Relaxed structures from a DFT study of Zn on Ga's site next to Zn on Ga's site in Ga2O3 (C2/m)

They can include metastable forms and reference structures, such as a clean host or a free molecule. Learned potentials proposed many of the starting structures, and made any amorphous part.

A periodic cell (Ga66O102Zn2), relaxed in HSE06:
170
Lattice="-3.3664 -4.563 -11.2802 -1.3865 -12.168 5.6401 -10.8923 6.084 -5.6401" pbc="T T T"
Zn -13.451 1.441 -15.287
O -13.113 -4.569 -13.487
O -13.105 -1.52 -13.493
O -13.111 1.54 -13.441
Ga -10.22 -3.041 -12.941
Ga -10.241 0.021 -12.936
O -9.219 -4.555 -12.652
O -9.261 -1.505 -12.65
Ga -13.433 -6.078 -12.33
Ga -13.444 -3.03 -12.336
Ga -13.445 0.017 -12.349
O -11.534 -6.075 -11.666
O -5.525 -4.528 -11.579
O -11.559 -3.044 -11.643
O -11.566 0.007 -11.63
O -13.511 -7.573 -10.921
O -7.468 -6.094 -10.915
O -13.606 -4.563 -10.921
O -7.562 -2.994 -10.909
O -13.611 -1.522 -10.915
Ga -5.735 -3.062 -10.291
Ga -11.683 -10.654 -10.223
Ga -11.645 -7.588 -10.228
Ga -5.564 -6.072 -10.236
Ga -11.719 -4.555 -10.244
Ga -11.743 -1.505 -10.228
Ga -11.729 1.534 -10.216
O -9.76 -7.599 -9.902
O -3.709 -6.13 -9.928
O -9.812 -4.57 -9.901
O -9.838 -1.498 -9.894
O -9.814 1.534 -9.9
Ga -8.785 -9.128 -9.615
Ga -8.788 -6.072 -9.615
Ga -8.882 -3.026 -9.598
Ga -8.836 0.014 -9.611
O -12.048 -12.163 -9.077
O -12.013 -9.111 -9.083
O -5.948 -7.61 -9.075
O -12.041 -6.078 -9.085
O -5.869 -4.521 -9.062
O -12.053 -3.041 -9.071
O -5.795 -1.563 -9.104
O -12.07 0.008 -9.061
O -12.051 3.053 -9.064
O -8.369 -12.16 -7.843
O -8.349 -9.127 -7.837
O -8.338 -6.069 -7.84
O -8.357 -3.032 -7.843
O -8.337 -0.004 -7.847
Ga -5.456 -10.626 -7.298
Ga -11.591 -9.113 -7.297
Ga -5.462 -7.599 -7.31
Ga -11.578 -6.076 -7.313
Ga -5.435 -4.562 -7.288
Ga -11.598 -3.04 -7.294
Ga -5.439 -1.529 -7.298
Ga -11.589 0.001 -7.295
Ga -11.553 3.051 -7.289
Ga -5.544 -13.617 -7.25
O -4.478 -12.158 -6.99
O -10.615 -10.641 -7.007
O -4.466 -9.115 -7.011
O -10.59 -7.595 -7.022
O -4.473 -6.089 -6.993
O -10.599 -4.554 -7.002
O -4.449 -3.042 -7.034
O -10.605 -1.524 -7.004
O -10.587 1.507 -7.01
O -10.539 4.52 -6.994
Ga -8.76 -13.669 -6.696
Ga -8.703 -10.639 -6.678
Ga -8.684 -7.598 -6.688
Ga -8.683 -4.556 -6.681
Ga -2.539 -3.061 -6.682
Ga -8.69 -1.514 -6.68
Ga -8.678 1.529 -6.685
O -4.593 -15.105 -6.358
O -12.949 -6.092 -6.062
O -6.89 -13.652 -6.009
O -6.803 -10.648 -6.004
O -12.932 -9.103 -6.001
O -6.801 -7.602 -6.004
O -6.792 -4.555 -6.001
O -6.791 -1.528 -6.013
O -6.79 1.504 -6.002
O -8.874 -12.152 -5.259
O -8.851 -9.126 -5.274
O -8.848 -6.075 -5.277
O -8.849 -3.045 -5.266
O -2.713 -1.522 -5.314
O -8.845 -0.013 -5.276
O -8.835 3.023 -5.263
O -2.712 -4.556 -5.249
O -4.914 -15.106 -4.937
Ga -6.97 -12.161 -4.599
Ga -6.968 -9.121 -4.594
Ga -13.094 -7.597 -4.586
Ga -6.959 -6.082 -4.594
Ga -6.95 -3.043 -4.598
Ga -6.954 -0.003 -4.596
Ga -6.965 3.04 -4.594
O -5.033 -12.156 -4.302
O -5.053 -9.112 -4.274
O -11.173 -7.61 -4.29
O -5.049 -6.081 -4.258
O -11.199 -4.567 -4.258
O -5.037 -3.04 -4.279
O -11.181 -1.526 -4.263
O -5.039 -0.008 -4.276
O -11.19 1.506 -4.267
Ga -3.967 -13.616 -4.044
Ga -4.062 -10.623 -3.988
Ga -10.194 -9.125 -3.97
Ga -4.058 -7.597 -3.975
Ga -10.208 -6.086 -3.997
Ga -4.055 -4.562 -3.972
Ga -10.207 -3.054 -3.989
Ga -4.039 -1.523 -3.996
Ga -10.193 -0.001 -3.987
Ga -10.219 3.049 -3.996
O -7.284 -10.655 -3.437
O -7.3 -7.601 -3.436
O -7.283 -4.559 -3.43
O -7.299 -1.529 -3.438
O -7.29 1.511 -3.436
O -3.655 -13.727 -2.271
O -3.601 -10.653 -2.217
O -9.693 -9.132 -2.209
O -3.588 -7.62 -2.2
O -9.772 -6.042 -2.225
O -3.604 -4.572 -2.2
O -9.852 -3.086 -2.184
O -3.587 -1.515 -2.22
O -3.633 1.538 -2.202
Ga -6.84 -10.65 -1.658
Ga -6.829 -7.616 -1.665
Ga -6.751 -4.563 -1.678
Ga -6.818 -1.52 -1.669
O -5.848 -12.171 -1.384
O -5.843 -9.136 -1.381
O -5.821 -6.107 -1.372
O -5.809 -3.026 -1.382
Ga -3.937 -12.181 -1.068
Ga -3.951 -0.007 -1.067
Ga -3.937 -9.137 -1.041
Ga -10.068 -7.595 -1.049
Ga -3.914 -6.094 -1.04
Ga -9.906 -4.585 -0.998
Ga -3.903 -3.038 -1.05
O -8.159 -7.626 -0.373
O -2.039 -6.099 -0.357
O -8.08 -4.522 -0.374
O -2.044 -3.058 -0.379
O -2.042 -9.136 -0.344
O -10.111 -6.053 0.287
O -4.106 -10.638 0.353
O -4.082 -7.629 0.386
O -4.088 -4.581 0.364
Ga -2.216 -10.671 1.03
Ga -2.205 -4.558 1.046
Ga -2.197 -7.613 1.057
O -6.435 -9.128 1.369
O -6.414 -6.082 1.367
Ga -5.447 -10.65 1.656
Ga -5.447 -7.61 1.658
O -2.536 -12.154 2.143
O -2.544 -6.094 2.21
O -2.488 -9.164 2.255
Zn -2.188 -12.252 3.989

A periodic cell (Ga66O102Zn2, charge -1, net moment 1 μB), relaxed in HSE06:
170
Lattice="-3.3664 -4.563 -11.2802 -1.3865 -12.168 5.6401 -10.8923 6.084 -5.6401" pbc="T T T"
Ga -13.549 1.518 -15.261
O -13.108 -4.566 -13.501
O -13.118 -1.528 -13.486
O -13.113 1.517 -13.482
Ga -10.207 -3.042 -12.941
Ga -10.181 0.007 -12.936
O -9.217 -4.562 -12.652
O -9.207 -1.534 -12.655
Ga -13.441 -6.092 -12.344
Ga -13.439 -3.053 -12.328
Ga -13.434 -0.001 -12.321
O -11.557 -6.089 -11.685
O -5.412 -4.573 -11.634
O -11.551 -3.045 -11.649
O -11.549 -0.01 -11.649
O -13.632 -7.607 -10.963
O -7.47 -6.087 -10.902
O -13.613 -4.552 -10.94
O -7.457 -3.047 -10.912
O -13.607 -1.526 -10.918
Ga -11.722 -10.631 -10.23
Ga -11.742 -7.602 -10.238
Ga -5.574 -6.085 -10.227
Ga -11.718 -4.573 -10.23
Ga -5.562 -3.045 -10.23
Ga -11.712 -1.517 -10.238
Ga -11.723 1.545 -10.241
O -9.814 -7.606 -9.851
O -3.655 -6.085 -9.913
O -9.791 -4.558 -9.914
O -9.794 -1.52 -9.913
O -9.8 1.521 -9.899
Ga -8.82 -9.127 -9.606
Ga -8.822 -6.083 -9.607
Ga -8.805 -3.039 -9.618
Ga -8.808 0.002 -9.629
O -12.091 -9.12 -9.16
O -12.09 -6.085 -9.16
O -12.059 -12.165 -9.073
O -5.903 -7.609 -9.072
O -5.905 -4.566 -9.072
O -12.05 -3.034 -9.08
O -5.889 -1.526 -9.073
O -12.05 0.01 -9.082
O -12.056 3.052 -9.048
O -8.308 -3.024 -7.855
O -8.345 0.01 -7.852
O -8.306 -12.185 -7.849
O -8.328 -9.12 -7.838
O -8.33 -6.094 -7.84
Ga -5.459 -10.655 -7.305
Zn -11.681 -9.181 -7.316
Ga -5.422 -7.61 -7.306
Zn -11.682 -6.028 -7.315
Ga -5.454 -4.566 -7.296
Ga -11.569 -3.046 -7.302
Ga -5.442 -1.522 -7.296
Ga -11.594 0.005 -7.309
Ga -11.595 3.041 -7.287
O -4.468 -12.172 -7.029
O -10.549 -10.704 -6.987
O -4.462 -9.14 -7.018
O -4.46 -6.083 -7.011
O -10.55 -4.504 -6.995
O -4.469 -3.049 -7
O -10.595 -1.504 -7.023
O -10.604 1.522 -7.002
O -10.599 4.557 -7.019
O -10.542 -7.605 -6.902
Ga -8.681 -13.692 -6.682
Ga -8.696 -10.658 -6.69
Ga -8.585 -7.607 -6.662
Ga -8.698 -4.553 -6.7
Ga -2.553 -3.044 -6.672
Ga -8.683 -1.515 -6.696
Ga -8.689 1.529 -6.698
O -6.786 -13.702 -6.003
O -6.794 -10.655 -6.002
O -6.751 -7.609 -5.993
O -6.799 -4.561 -6.005
O -6.792 -1.508 -6.006
O -6.802 1.533 -6.008
O -13.02 -9.131 -5.926
O -13.021 -6.085 -5.927
O -8.83 -12.191 -5.262
O -8.813 -9.127 -5.264
O -8.816 -6.09 -5.269
O -2.738 -4.594 -5.267
O -8.838 -3.021 -5.275
O -2.773 -1.522 -5.262
O -8.85 0.007 -5.282
O -8.853 3.041 -5.282
Ga -6.946 -12.176 -4.593
Ga -6.942 -9.14 -4.576
Ga -13.142 -7.609 -4.614
Ga -6.95 -6.076 -4.579
Ga -6.966 -3.036 -4.601
Ga -6.967 0.009 -4.597
Ga -6.967 3.055 -4.589
O -11.155 -7.61 -4.426
O -5.035 -15.216 -4.269
O -5.033 -12.173 -4.274
O -5.033 -9.134 -4.266
O -5.046 -6.088 -4.26
O -11.191 -4.569 -4.275
O -5.061 -3.046 -4.251
O -11.187 -1.52 -4.29
O -5.062 0.014 -4.254
O -11.187 1.521 -4.275
Ga -4.039 -13.695 -3.982
Ga -4.038 -10.656 -3.98
Ga -10.192 -9.131 -4.009
Ga -4.052 -7.608 -3.979
Ga -10.197 -6.084 -4.018
Ga -4.064 -4.563 -3.971
Ga -10.206 -3.046 -4.006
Ga -4.088 -1.516 -3.963
Ga -10.2 -0.001 -3.992
Ga -10.195 3.04 -3.983
O -7.284 -10.656 -3.427
O -7.28 -7.608 -3.43
O -7.293 -4.556 -3.437
O -7.29 -1.515 -3.442
O -7.307 1.528 -3.436
O -3.624 -13.692 -2.199
O -3.61 -10.648 -2.2
O -9.755 -9.115 -2.225
O -3.605 -7.602 -2.203
O -9.76 -6.098 -2.238
O -3.608 -4.559 -2.195
O -9.75 -3.046 -2.234
O -3.618 -1.521 -2.191
O -3.594 1.516 -2.199
Ga -6.833 -10.644 -1.651
Ga -6.836 -7.6 -1.652
Ga -6.837 -4.558 -1.665
Ga -6.838 -1.519 -1.668
O -5.854 -12.164 -1.36
O -5.851 -9.12 -1.366
O -5.849 -6.079 -1.371
O -11.993 -4.57 -1.374
O -5.854 -3.039 -1.349
Ga -10.075 -7.6 -1.052
Ga -10.076 -4.565 -1.072
Ga -3.939 -12.172 -1.032
Ga -3.932 -9.129 -1.043
Ga -3.938 -6.084 -1.041
Ga -3.942 -3.041 -1.033
Ga -3.94 0.001 -1.035
O -2.045 -9.117 -0.375
O -8.188 -7.602 -0.368
O -2.047 -6.077 -0.371
O -8.195 -4.568 -0.409
O -2.05 -3.041 -0.354
O -10.249 -6.101 0.337
O -4.126 -10.613 0.374
O -4.1 -7.597 0.365
O -4.105 -4.559 0.375
Ga -2.221 -10.678 1.039
Ga -2.208 -7.619 1.036
Ga -2.21 -4.568 1.046
O -6.442 -9.115 1.38
O -6.428 -6.086 1.369
Ga -5.454 -10.636 1.67
Ga -5.439 -7.603 1.669
O -2.549 -12.187 2.231
O -2.536 -9.14 2.195
O -2.541 -6.091 2.197
Ga -2.087 -12.175 3.992
Ga -2.084 -9.134 3.971

A periodic cell (Ga66O102Zn2, charge -2), relaxed in HSE06:
170
Lattice="-3.3664 -4.563 -11.2802 -1.3865 -12.168 5.6401 -10.8923 6.084 -5.6401" pbc="T T T"
Zn -13.565 1.519 -15.285
O -13.096 -4.559 -13.481
O -13.097 -1.525 -13.484
O -13.07 1.522 -13.415
Ga -10.184 -3.044 -12.933
Ga -10.218 0.006 -12.934
O -9.197 -4.564 -12.642
O -9.22 -1.51 -12.645
Ga -13.434 -6.09 -12.323
Ga -13.437 -3.034 -12.329
Ga -13.433 0.019 -12.344
O -11.532 -6.059 -11.646
O -5.486 -4.564 -11.569
O -11.536 -3.04 -11.642
O -11.539 -0.012 -11.618
O -13.585 -7.567 -10.904
O -7.485 -6.12 -10.917
O -13.596 -4.549 -10.919
O -7.483 -3.001 -10.916
O -13.599 -1.525 -10.912
Ga -11.744 -10.644 -10.236
Ga -11.714 -7.601 -10.237
Ga -5.575 -6.066 -10.232
Ga -11.698 -4.554 -10.242
Ga -5.575 -3.065 -10.234
Ga -11.709 -1.51 -10.231
Ga -11.724 1.533 -10.214
O -9.799 -7.6 -9.904
O -3.729 -6.15 -9.901
O -9.784 -4.553 -9.901
O -9.797 -1.512 -9.89
O -9.801 1.528 -9.893
Ga -8.824 -9.127 -9.621
Ga -8.805 -6.083 -9.617
Ga -8.798 -3.029 -9.61
Ga -8.807 0.01 -9.61
O -12.033 -12.174 -9.072
O -12.038 -9.116 -9.071
O -5.964 -7.622 -9.073
O -12.027 -6.068 -9.085
O -12.039 -3.036 -9.073
O -5.96 -1.507 -9.077
O -12.049 -0.002 -9.059
O -12.054 3.043 -9.056
O -5.984 -4.565 -9.037
O -8.378 -12.156 -7.852
O -8.372 -9.128 -7.844
O -8.365 -6.084 -7.838
O -8.36 -3.034 -7.831
O -8.355 0.005 -7.833
Ga -5.451 -10.645 -7.306
Ga -11.61 -9.119 -7.292
Ga -5.457 -7.603 -7.317
Ga -11.585 -6.077 -7.31
Ga -5.44 -4.566 -7.302
Ga -11.591 -3.04 -7.294
Ga -5.452 -1.526 -7.319
Ga -11.591 0.003 -7.287
Ga -11.569 3.063 -7.278
O -4.455 -12.153 -7.02
O -10.62 -10.64 -7.002
O -4.465 -9.122 -7.016
O -10.606 -7.603 -7.015
O -4.47 -6.092 -6.99
O -10.596 -4.556 -7.014
O -4.47 -3.04 -6.998
O -10.603 -1.52 -6.998
O -10.598 1.512 -7
O -10.53 4.504 -7.004
Ga -8.687 -13.685 -6.688
Ga -8.704 -10.644 -6.683
Ga -8.697 -7.605 -6.684
Ga -8.684 -4.561 -6.681
Ga -2.539 -3.052 -6.709
Ga -8.687 -1.515 -6.674
Ga -8.687 1.535 -6.673
O -6.814 -13.649 -6.029
O -6.802 -10.635 -6.016
O -12.929 -9.112 -5.977
O -6.802 -7.607 -6.013
O -12.938 -6.074 -6.047
O -6.794 -4.564 -6
O -6.79 -1.523 -6.006
O -6.784 1.498 -6.002
O -8.862 -12.144 -5.277
O -8.856 -9.123 -5.274
O -8.852 -6.082 -5.28
O -8.844 -3.039 -5.267
O -2.717 -1.534 -5.302
O -8.844 -0.011 -5.264
O -8.832 3.003 -5.251
O -2.708 -4.572 -5.233
Ga -6.959 -12.181 -4.606
Ga -6.959 -9.131 -4.606
Ga -13.107 -7.594 -4.571
Ga -6.962 -6.085 -4.599
Ga -6.95 -3.041 -4.596
Ga -6.942 -0.002 -4.597
Ga -6.959 3.039 -4.592
O -5.116 -15.15 -4.276
O -5.048 -12.158 -4.279
O -5.043 -9.126 -4.282
O -11.176 -7.606 -4.281
O -5.05 -6.09 -4.266
O -11.176 -4.554 -4.29
O -5.04 -3.043 -4.265
O -11.181 -1.524 -4.264
O -5.027 -0.006 -4.278
O -11.191 1.507 -4.26
Ga -4.077 -13.709 -4.002
Ga -4.055 -10.649 -3.993
Ga -10.194 -9.12 -3.961
Ga -4.056 -7.606 -3.985
Ga -10.206 -6.08 -3.978
Ga -4.061 -4.569 -3.97
Ga -10.189 -3.043 -3.963
Ga -4.036 -1.527 -3.988
Ga -10.195 -0.001 -3.974
Ga -10.216 3.056 -3.987
O -7.292 -10.65 -3.446
O -7.286 -7.612 -3.449
O -7.281 -4.562 -3.442
O -7.274 -1.518 -3.436
O -7.268 1.51 -3.428
O -3.592 -13.689 -2.224
O -3.598 -10.644 -2.221
O -9.686 -9.139 -2.203
O -3.607 -7.61 -2.206
O -9.662 -6.081 -2.243
O -3.619 -4.578 -2.195
O -9.682 -3.024 -2.207
O -3.608 -1.53 -2.209
O -3.613 1.528 -2.208
Ga -6.839 -10.656 -1.669
Ga -6.847 -7.617 -1.669
Ga -6.841 -4.563 -1.663
Ga -6.821 -1.519 -1.659
O -5.845 -12.174 -1.387
O -5.849 -9.134 -1.39
O -5.862 -6.093 -1.379
O -11.917 -4.496 -1.379
O -5.847 -3.046 -1.376
Ga -3.922 -12.179 -1.066
Ga -3.937 -9.136 -1.048
Ga -10.071 -7.581 -1.046
Ga -3.948 -6.092 -1.038
Ga -10.071 -4.58 -1.049
Ga -3.932 -3.045 -1.043
Ga -3.902 -0.002 -1.044
O -2.047 -9.121 -0.367
O -8.163 -7.645 -0.364
O -2.051 -6.097 -0.361
O -8.161 -4.526 -0.363
O -2.061 -3.079 -0.376
O -4.107 -10.634 0.338
O -10.16 -6.082 0.289
O -4.11 -7.607 0.363
O -4.114 -4.587 0.366
Ga -2.209 -7.612 1.05
Ga -2.212 -4.557 1.043
Ga -2.213 -10.665 1.065
O -6.426 -9.136 1.365
O -6.449 -6.082 1.363
Ga -5.428 -10.652 1.654
Ga -5.462 -7.602 1.653
O -2.576 -12.168 2.135
O -2.549 -9.121 2.204
O -2.55 -6.087 2.202
Zn -2.081 -12.165 4.005
Ga -2.064 -9.139 3.987

A periodic cell (Ga66O102Zn2), relaxed in DD-r2SCAN (26.5% exact exchange):
170
Lattice="-3.3153 -4.5262 -11.2031 -1.3831 -12.0698 5.6015 -10.7797 6.0349 -5.6015" pbc="T T T"
Zn -13.298 1.432 -15.181
O -12.959 -4.534 -13.396
O -12.948 -1.509 -13.402
O -12.954 1.526 -13.349
Ga -10.107 -3.018 -12.854
Ga -10.128 0.019 -12.849
O -9.109 -4.52 -12.569
O -9.15 -1.494 -12.567
Ga -13.294 -3.007 -12.252
Ga -13.296 0.014 -12.265
Ga -13.286 -6.031 -12.246
O -11.404 -6.028 -11.584
O -11.428 -3.021 -11.56
O -5.448 -4.494 -11.498
O -11.434 0.005 -11.547
O -13.369 -7.515 -10.85
O -13.462 -4.529 -10.851
O -7.382 -6.046 -10.844
O -7.472 -2.973 -10.839
O -13.467 -1.512 -10.845
Ga -11.559 -10.569 -10.154
Ga -11.52 -7.53 -10.16
Ga -5.496 -6.025 -10.168
Ga -11.594 -4.521 -10.175
Ga -5.656 -3.039 -10.223
Ga -11.616 -1.495 -10.16
Ga -11.602 1.519 -10.148
O -3.659 -6.082 -9.857
O -9.653 -7.539 -9.831
O -9.706 -4.536 -9.831
O -9.73 -1.488 -9.825
O -9.706 1.52 -9.83
Ga -8.681 -9.056 -9.549
Ga -8.684 -6.025 -9.549
Ga -8.776 -3.005 -9.534
Ga -8.732 0.012 -9.546
O -11.926 -12.067 -9.016
O -11.892 -9.039 -9.021
O -5.885 -7.55 -9.013
O -11.921 -6.032 -9.023
O -5.803 -4.485 -9.001
O -11.933 -3.019 -9.01
O -5.728 -1.553 -9.042
O -11.948 0.005 -9
O -11.932 3.026 -9.002
O -8.268 -12.065 -7.791
O -8.249 -9.055 -7.784
O -8.238 -6.022 -7.787
O -8.256 -3.009 -7.792
O -8.236 -0.006 -7.795
Ga -5.403 -7.54 -7.261
Ga -11.46 -6.029 -7.265
Ga -5.484 -13.511 -7.205
Ga -5.397 -10.543 -7.249
Ga -11.475 -9.042 -7.248
Ga -5.376 -4.528 -7.238
Ga -11.481 -3.017 -7.247
Ga -5.381 -1.518 -7.248
Ga -11.472 0 -7.246
Ga -11.438 3.026 -7.24
O -10.501 -10.557 -6.962
O -4.41 -9.044 -6.966
O -10.476 -7.536 -6.977
O -10.485 -4.519 -6.959
O -4.394 -3.019 -6.986
O -10.49 -1.513 -6.961
O -10.473 1.494 -6.966
O -10.426 4.481 -6.95
O -4.423 -12.063 -6.945
O -4.417 -6.043 -6.948
Ga -8.663 -13.561 -6.649
Ga -8.608 -10.556 -6.633
Ga -8.589 -7.539 -6.642
Ga -8.588 -4.521 -6.636
Ga -2.503 -3.038 -6.634
Ga -8.595 -1.504 -6.635
Ga -8.583 1.515 -6.639
O -4.538 -14.987 -6.319
O -6.811 -13.545 -5.966
O -6.727 -10.564 -5.96
O -12.797 -9.032 -5.955
O -6.725 -7.543 -5.959
O -12.814 -6.045 -6.017
O -6.716 -4.52 -5.957
O -6.715 -1.518 -5.968
O -6.713 1.49 -5.957
O -2.681 -1.511 -5.28
O -8.783 -12.057 -5.227
O -8.762 -9.055 -5.241
O -8.758 -6.027 -5.246
O -2.681 -4.521 -5.218
O -8.759 -3.021 -5.235
O -8.755 -0.014 -5.245
O -8.745 2.997 -5.231
O -4.861 -14.988 -4.9
Ga -6.897 -12.065 -4.568
Ga -6.896 -9.049 -4.564
Ga -12.965 -7.538 -4.555
Ga -6.889 -6.034 -4.564
Ga -6.879 -3.02 -4.567
Ga -6.882 -0.005 -4.565
Ga -6.892 3.013 -4.563
O -4.98 -12.062 -4.271
O -11.063 -7.551 -4.259
O -5.001 -9.04 -4.243
O -4.998 -6.033 -4.227
O -11.088 -4.532 -4.23
O -4.986 -3.016 -4.246
O -11.07 -1.514 -4.233
O -4.987 -0.01 -4.244
O -11.079 1.495 -4.236
Ga -3.919 -13.51 -4.013
Ga -4.013 -10.539 -3.961
Ga -10.101 -6.039 -3.97
Ga -10.1 -3.03 -3.963
Ga -3.989 -1.513 -3.967
Ga -10.085 -0.002 -3.96
Ga -10.109 3.025 -3.968
Ga -10.086 -9.053 -3.942
Ga -4.008 -7.537 -3.949
Ga -4.006 -4.527 -3.944
O -7.217 -10.57 -3.414
O -7.235 -7.54 -3.413
O -7.218 -4.523 -3.406
O -7.234 -1.518 -3.413
O -7.224 1.496 -3.413
O -3.611 -13.618 -2.254
O -3.557 -10.569 -2.203
O -9.59 -9.06 -2.194
O -3.543 -7.559 -2.186
O -9.671 -5.994 -2.21
O -3.559 -4.537 -2.185
O -9.752 -3.063 -2.171
O -3.542 -1.505 -2.204
O -3.587 1.525 -2.188
Ga -6.767 -7.555 -1.655
Ga -6.692 -4.529 -1.666
Ga -6.755 -1.509 -1.658
Ga -6.778 -10.565 -1.648
O -5.789 -12.074 -1.377
O -5.783 -9.063 -1.375
O -5.763 -6.059 -1.366
O -5.751 -3.003 -1.375
Ga -3.897 -12.084 -1.06
Ga -3.909 -0.008 -1.059
Ga -3.896 -9.065 -1.035
Ga -9.969 -7.535 -1.041
Ga -3.874 -6.047 -1.033
Ga -9.819 -4.549 -0.99
Ga -3.864 -3.016 -1.042
O -8.08 -7.565 -0.367
O -2.016 -6.051 -0.352
O -8.004 -4.488 -0.368
O -2.023 -3.036 -0.372
O -2.02 -9.063 -0.341
O -4.071 -10.555 0.346
O -10.022 -6.007 0.283
O -4.047 -7.569 0.378
O -4.054 -4.546 0.356
Ga -2.198 -10.587 1.02
Ga -2.18 -7.552 1.047
Ga -2.187 -4.523 1.037
O -6.379 -9.057 1.362
O -6.359 -6.034 1.36
Ga -5.393 -10.566 1.644
Ga -5.394 -7.55 1.647
O -2.525 -12.057 2.128
O -2.476 -9.092 2.236
O -2.531 -6.046 2.194
Zn -2.175 -12.151 3.96

A periodic cell (Ga66O102Zn2, charge -1, net moment 1 μB), relaxed in DD-r2SCAN (26.5% exact exchange):
170
Lattice="-3.3153 -4.5262 -11.2031 -1.3831 -12.0698 5.6015 -10.7797 6.0349 -5.6015" pbc="T T T"
Ga -13.386 1.508 -15.155
O -12.951 -4.528 -13.41
O -12.961 -1.514 -13.394
O -12.955 1.506 -13.389
Ga -10.091 -3.016 -12.853
Ga -10.068 0.009 -12.848
O -9.104 -4.524 -12.567
O -9.095 -1.52 -12.571
Ga -13.291 -6.042 -12.261
Ga -13.288 -3.027 -12.244
Ga -13.283 0.001 -12.236
O -11.423 -6.039 -11.602
O -11.417 -3.02 -11.565
O -11.416 -0.009 -11.565
O -5.338 -4.535 -11.549
O -13.487 -7.545 -10.896
O -13.467 -4.514 -10.871
O -7.383 -6.038 -10.83
O -7.369 -3.021 -10.84
O -13.46 -1.513 -10.848
Ga -11.595 -10.546 -10.163
Ga -11.615 -7.541 -10.173
Ga -5.503 -6.035 -10.157
Ga -11.59 -4.536 -10.164
Ga -5.491 -3.02 -10.159
Ga -11.584 -1.505 -10.169
Ga -11.594 1.531 -10.17
O -9.709 -7.545 -9.774
O -3.604 -6.034 -9.84
O -9.684 -4.522 -9.844
O -9.686 -1.508 -9.842
O -9.692 1.508 -9.828
Ga -8.7 -3.015 -9.551
Ga -8.702 0.002 -9.562
Ga -8.715 -9.054 -9.54
Ga -8.716 -6.034 -9.541
O -11.977 -9.047 -9.103
O -11.975 -6.036 -9.103
O -11.937 -12.067 -9.011
O -5.837 -7.546 -9.009
O -5.839 -4.528 -9.009
O -11.929 -3.011 -9.018
O -5.824 -1.512 -9.009
O -11.928 0.008 -9.019
O -11.938 3.025 -8.983
O -8.206 -12.084 -7.794
O -8.222 -9.047 -7.786
O -8.224 -6.045 -7.788
O -8.208 -3.002 -7.801
O -8.244 0.008 -7.798
Ga -5.4 -10.568 -7.255
Zn -11.576 -9.113 -7.273
Ga -5.358 -7.548 -7.256
Zn -11.577 -5.974 -7.273
Ga -11.453 -3.023 -7.252
Ga -11.476 0.003 -7.258
Ga -5.393 -4.528 -7.246
Ga -5.381 -1.509 -7.246
Ga -11.476 3.015 -7.237
O -4.411 -12.073 -6.985
O -4.403 -9.066 -6.973
O -4.401 -6.033 -6.965
O -10.437 -4.471 -6.952
O -4.412 -3.024 -6.954
O -10.48 -1.494 -6.977
O -10.489 1.508 -6.957
O -10.485 4.519 -6.971
O -10.435 -10.614 -6.944
O -10.423 -7.544 -6.896
Ga -8.601 -4.519 -6.653
Ga -8.593 1.516 -6.652
Ga -8.585 -13.579 -6.635
Ga -8.599 -10.57 -6.643
Ga -8.481 -7.545 -6.618
Ga -2.514 -3.018 -6.624
Ga -8.587 -1.504 -6.649
O -6.708 -13.59 -5.957
O -6.716 -10.567 -5.956
O -6.721 -4.525 -5.959
O -6.713 -1.497 -5.961
O -6.723 1.52 -5.963
O -12.881 -9.056 -5.88
O -6.669 -7.547 -5.947
O -12.883 -6.037 -5.881
O -8.761 3.016 -5.25
O -8.739 -12.09 -5.229
O -8.725 -9.048 -5.234
O -8.728 -6.046 -5.24
O -2.703 -4.557 -5.234
O -8.747 -2.998 -5.243
O -2.738 -1.51 -5.229
O -8.758 0.006 -5.25
Ga -6.872 -12.077 -4.561
Ga -13.005 -7.548 -4.578
Ga -6.892 -3.012 -4.569
Ga -6.894 0.009 -4.567
Ga -6.894 3.029 -4.558
Ga -6.867 -9.066 -4.545
Ga -6.877 -6.027 -4.548
O -11.049 -7.549 -4.376
O -11.075 -1.507 -4.258
O -4.98 -15.092 -4.237
O -4.977 -12.074 -4.241
O -4.977 -9.061 -4.233
O -4.991 -6.038 -4.226
O -11.08 -4.532 -4.243
O -5.006 -3.022 -4.218
O -5.007 0.014 -4.222
O -11.074 1.51 -4.243
Ga -3.984 -13.584 -3.954
Ga -3.984 -10.571 -3.952
Ga -10.086 -9.055 -3.98
Ga -4 -7.547 -3.951
Ga -10.092 -6.037 -3.989
Ga -10.097 -3.022 -3.979
Ga -10.091 -0.001 -3.965
Ga -10.085 3.017 -3.955
Ga -4.011 -4.526 -3.942
Ga -4.035 -1.503 -3.934
O -7.216 -10.569 -3.403
O -7.211 -7.546 -3.407
O -7.225 -4.52 -3.413
O -7.221 -1.502 -3.418
O -7.238 1.515 -3.412
O -3.576 -13.581 -2.182
O -3.561 -10.563 -2.184
O -9.648 -9.043 -2.21
O -3.558 -7.54 -2.188
O -9.653 -6.048 -2.223
O -3.561 -4.522 -2.179
O -9.645 -3.02 -2.22
O -3.571 -1.508 -2.175
O -3.548 1.506 -2.183
Ga -6.772 -4.52 -1.655
Ga -6.773 -1.506 -1.658
Ga -6.769 -10.558 -1.64
Ga -6.772 -7.539 -1.642
O -5.793 -12.065 -1.353
O -5.79 -9.046 -1.359
O -5.788 -6.029 -1.364
O -11.875 -4.534 -1.368
O -5.793 -3.014 -1.341
Ga -9.977 -4.528 -1.065
Ga -3.897 -12.074 -1.022
Ga -3.89 -9.055 -1.035
Ga -9.976 -7.539 -1.046
Ga -3.896 -6.035 -1.033
Ga -3.899 -3.015 -1.024
Ga -3.897 0.002 -1.026
O -2.022 -9.044 -0.368
O -8.106 -7.541 -0.362
O -2.024 -6.028 -0.364
O -8.113 -4.53 -0.403
O -2.026 -3.016 -0.347
O -10.155 -6.053 0.329
O -4.089 -10.528 0.368
O -4.063 -7.536 0.359
O -4.069 -4.521 0.37
Ga -2.202 -10.591 1.033
Ga -2.19 -7.557 1.029
Ga -2.192 -4.53 1.039
O -6.384 -9.041 1.374
O -6.372 -6.037 1.362
Ga -5.399 -10.551 1.66
Ga -5.385 -7.541 1.658
O -2.541 -12.087 2.218
O -2.523 -9.065 2.181
O -2.528 -6.041 2.183
Ga -2.075 -9.06 3.944
Ga -2.078 -12.077 3.966
